Simulation summary

| crystal | system | theory | total magnetic moment per atom [μB/atom] |
|---|---|---|---|
| intermetallic NiCu | thin film exposing the (001) face, thickness ≈ 8 Å, indexed as {10-11} in the underlying hexagonal cell, Ag substituted for the outermost Cu | DFT (PBEsol) | 0.14 |